Simulation summary

O-covered Ag(100) at a coverage of 24.1 O atoms/nm², starting from the clean surface (cell area 1.33 nm²) was studied in r²SCAN+rVV10 (remark: a rebuilt layer, which a real surface needn't reach; from a provisional projection; the slab may be too thin), where its mean O-Ag ICOHP (added O bonded to 4 Ag, with at least one of those over 0.6 Å above it) equals -2.16 eV and its mean O-Ag bond order ICOBI (added O bonded to 4 Ag, with at least one of those over 0.6 Å above it) equals 0.32.